{"compound": "lateral Cu diffusion within the coincidence-lattice interface of Al(111) on Ti-terminated TiN(111)", "system": "13:12 surface unit cells, twist angle 16.1°, in-plane strain in TiN of -1.7% and -1.7%", "method": "DFT (r2SCAN)", "remark": "this method missed its lab check; an idealized interface", "energy of substitutional Cu relative to the lowest-energy Cu configuration there [eV]": 0.00, "relative stability of the Cu_Al–V_Al pair (energy above the most stable Cu state there) [eV]": 0.51, "energy difference between the Cu interstitial or interstitialcy and the most stable state of Cu there [eV]": 0.76}
{"compound": "bulk diffusion of Cu in Rh", "method": "RPBE", "remark": "the same calculation in r2SCAN missed its lab check", "energy of substitutional Cu relative to the lowest-energy Cu configuration there [eV]": 0.00, "relative stability of the Cu_Rh–V_Rh pair (energy above the most stable Cu state there) [eV]": 1.68}